When NH<sub>3</sub>* → NH<sub>2</sub>* + H* on Mo(111) is calculated with harmonic transition-state theory on RPBE//rev-vdW-DF2, the 200 °C forward rate constant, log10(k/s⁻¹) is 3.6, the 300 °C forward rate constant, log10(k/s⁻¹) is 5.0, the 400 °C forward rate constant, log10(k/s⁻¹) is 6.1, the log10 k<sub>b</sub> (s⁻¹ per site, unit coverages) at 300 °C is -0.2 and the log₁₀ of the surface reaction probability per collision from the gas phase at 300 °C is -4.7. When NH<sub>3</sub>* → NH<sub>2</sub>* + H* on the Si-terminated TaSi<sub>2</sub>(10-12) surface is calculated with harmonic transition-state theory on optB88-vdW//rev-vdW-DF2 (remark: the same calculation in rev-vdW-DF2 missed its lab check on barriers), the 200 °C forward rate constant, log10(k/s⁻¹) is 3.6, the 300 °C forward rate constant, log10(k/s⁻¹) is 5.2, the 400 °C forward rate constant, log10(k/s⁻¹) is 6.3, the log10 k<sub>b</sub> (s⁻¹ per site, unit coverages) at 300 °C is -1.4 and the log₁₀ of the surface reaction probability per collision from the gas phase at 300 °C is -4.0. We ran harmonic transition-state theory on optB88-vdW//rev-vdW-DF2 on SiF<sub>3</sub>_ad → SiF<sub>2</sub>_ad + F_ad on TiSi<sub>2</sub>(021) (C49 phase, Si termination, axes b > c > a) (remark: the same calculation in rev-vdW-DF2 missed its lab check on barriers) and found that its 200 °C forward rate constant, log10(k/s⁻¹) is 4.2, its 300 °C forward rate constant, log10(k/s⁻¹) is 5.6, its 400 °C forward rate constant, log10(k/s⁻¹) is 6.6 and its log10 k<sub>b</sub> (s⁻¹ per site, unit coverages) at 300 °C is 7.6. When the decomposition of surface-bound RhCl(PF3)2 to surface-bound Rh(PF3)2 and Cl on Rh(111) with 5.1 coadsorbed H atoms per nm² (surface cell area 1.57 nm²) is calculated with harmonic transition-state theory on rev-vdW-DF2 (remark: this method missed its lab check on clean surfaces' barriers; it may split as it lands; may be too fast, as any rise to the separated fragments isn't counted), the 200 °C forward rate constant, log10(k/s⁻¹) is 11.8, the 300 °C forward rate constant, log10(k/s⁻¹) is 12.0 and the 400 °C forward rate constant, log10(k/s⁻¹) is 12.2. We ran harmonic transition-state theory on r²SCAN+rVV10//rev-vdW-DF2 on the reaction cyclo[C(CCH2)CCHCHCH]* → cyclo[C(C)CCHCHCH]* + CH2* on Ni/Si-terminated NiSi(111) (remark: the same calculation in rev-vdW-DF2 missed its lab check on barriers; the barrier may be too low, as DFT didn't follow the whole path) and found that its 200 °C forward rate constant, log10(k/s⁻¹) is -3.1, its 300 °C forward rate constant, log10(k/s⁻¹) is -0.2 and its 400 °C forward rate constant, log10(k/s⁻¹) is 2.0. When NH<sub>2</sub>N* → NH<sub>2</sub>* + N* on Ru(10-15) is calculated with harmonic transition-state theory on optB88-vdW//rev-vdW-DF2 (remark: the same calculation in rev-vdW-DF2 missed its lab check on barriers), the 200 °C forward rate constant, log10(k/s⁻¹) is 11.2, the 300 °C forward rate constant, log10(k/s⁻¹) is 11.5, the 400 °C forward rate constant, log10(k/s⁻¹) is 11.8 and the log10 k<sub>b</sub> (s⁻¹ per site, unit coverages) at 300 °C is -7.4. We ran harmonic transition-state theory on RPBE//rev-vdW-DF2 on Al(CH<sub>3</sub>)I* → Al(CH<sub>3</sub>)* + I* on the Al-terminated Al<sub>3</sub>Ta(110) surface (remark: the saddle has no imaginary mode on a rigid slab) and found that its 200 °C forward rate constant, log10(k/s⁻¹) is 9.9, its 300 °C forward rate constant, log10(k/s⁻¹) is 10.4, its 400 °C forward rate constant, log10(k/s⁻¹) is 10.7 and its log10 k<sub>b</sub> (s⁻¹ per site, unit coverages) at 300 °C is 11.8. We ran harmonic transition-state theory on optB88-vdW//rev-vdW-DF2 on SiH<sub>2</sub>CH<sub>2</sub>CHCH<sub>2</sub>* → CH<sub>2</sub>CHCH<sub>2</sub>* + SiH<sub>2</sub>* on Si-terminated CoSi<sub>2</sub>(111) (remark: the same calculation in rev-vdW-DF2 missed its lab check on barriers) and found that its 200 °C forward rate constant, log10(k/s⁻¹) is 11.0, its 300 °C forward rate constant, log10(k/s⁻¹) is 11.5, its 400 °C forward rate constant, log10(k/s⁻¹) is 11.9 and its log10 k<sub>b</sub> (s⁻¹ per site, unit coverages) at 300 °C is 10.7. We ran harmonic transition-state theory on RPBE//rev-vdW-DF2 on the dissociation of adsorbed Mo(NH<sub>2</sub>)Cl<sub>2</sub> into adsorbed Mo(NH<sub>2</sub>)Cl and Cl on Mo/N-terminated β-Mo<sub>2</sub>N(001) and found that its 200 °C forward rate constant, log10(k/s⁻¹) is 12.4, its 300 °C forward rate constant, log10(k/s⁻¹) is 12.5 and its 400 °C forward rate constant, log10(k/s⁻¹) is 12.5. We ran harmonic transition-state theory on rev-vdW-DF2 on the reaction Co(tmeda)Cl2* → CoCl2* + tmeda* on Co(0001) (tmeda: tetramethylethylenediamine) (remark: this method missed its lab check on barriers; a bond is so stretched that an adsorbate may be little more than its pieces; a lower path, on which other bonds change too, may exist; the barrier may be far too high, as the path may not begin at the reactant's lowest pose; it probably has a faster way to split; only an estimate, as no saddle converged) and found that its 200 °C forward rate constant, log10(k/s⁻¹) is -5.9, its 300 °C forward rate constant, log10(k/s⁻¹) is -2.7 and its 400 °C forward rate constant, log10(k/s⁻¹) is -0.5. We ran harmonic transition-state theory on rev-vdW-DF2 on the Langmuir–Hinshelwood step cyclo[C(CH)CHCHCHCH](a) + O(a) → cyclo[C(C)CHCHCHCH](a) + OH(a) over Ir(111) (remark: this method missed its lab check on barriers) and found that its log10 of the forward rate constant in s⁻¹ at 200 °C, per site at unit coverages is 0.3, its log10 of the forward rate constant in s⁻¹ at 300 °C, per site at unit coverages is 2.6, its log10 of the forward rate constant in s⁻¹ at 400 °C, per site at unit coverages is 4.2 and its log10 k<sub>b</sub> (s⁻¹ per site, unit coverages) at 300 °C is 4.8. We ran harmonic transition-state theory on RPBE//rev-vdW-DF2 on the reaction (Cp)* → CHCHCHCHCH* on Si-terminated MnP-type RhSi(011) (axes b < a < c) and found that its 200 °C forward rate constant, log10(k/s⁻¹) is -5.9, its 300 °C forward rate constant, log10(k/s⁻¹) is -2.6, its 400 °C forward rate constant, log10(k/s⁻¹) is -0.4 and its log10 of the reverse rate constant in s⁻¹ at 300 °C is 5.3. When the reaction AlCl3* + ScCl3* → AlCl4* + ScCl2* on Al/Sc-terminated Al3Sc(111) is calculated with harmonic transition-state theory on optB88-vdW//rev-vdW-DF2 (remark: the same calculation in rev-vdW-DF2 missed its lab check on barriers; only an estimate, as no saddle converged; further bonds break past the saddle), the log10 of the forward rate constant in s⁻¹ at 200 °C, per site at unit coverages is -0.6, the log10 of the forward rate constant in s⁻¹ at 300 °C, per site at unit coverages is 1.8 and the log10 of the forward rate constant in s⁻¹ at 400 °C, per site at unit coverages is 3.5. We ran harmonic transition-state theory on rev-vdW-DF2 on the reaction Ni(cyclo[CCHCHCHCH])(NO)* → Ni(NO)* + cyclo[CCHCHCHCH]* on Ni-terminated δ-Ni2Si(100) (axes b < a < c) (remark: this method missed its lab check on barriers) and found that its 200 °C forward rate constant, log10(k/s⁻¹) is 6.7, its 300 °C forward rate constant, log10(k/s⁻¹) is 7.8, its 400 °C forward rate constant, log10(k/s⁻¹) is 8.6 and its log10 k<sub>b</sub> (s⁻¹ per site, unit coverages) at 300 °C is 8.5. We ran harmonic transition-state theory on r²SCAN+rVV10//rev-vdW-DF2 on the reaction Ta(CH3O)* → Ta* + CH3O* on N-terminated ε-TaN(10-11) (remark: the same calculation in rev-vdW-DF2 missed its lab check on barriers) and found that its 200 °C forward rate constant, log10(k/s⁻¹) is -1.9, its 300 °C forward rate constant, log10(k/s⁻¹) is 0.5, its 400 °C forward rate constant, log10(k/s⁻¹) is 2.2 and its log10 k<sub>b</sub> (s⁻¹ per site, unit coverages) at 300 °C is 6.4. When the reaction Ti(CH3CH(CH3)O)* + H* → Ti* + CH3CH(CH3)OH* on N/Ti-terminated TiN(100) is calculated with harmonic transition-state theory on RPBE//rev-vdW-DF2 (remark: the saddle is only one stage's, and another may be higher; DFT didn't follow the whole path), the log10 of the forward rate constant in s⁻¹ at 200 °C, per site at unit coverages is -3.8, the log10 of the forward rate constant in s⁻¹ at 300 °C, per site at unit coverages is -0.9, the log10 of the forward rate constant in s⁻¹ at 400 °C, per site at unit coverages is 1.1 and the log10 k<sub>b</sub> (s⁻¹ per site, unit coverages) at 300 °C is 12.7.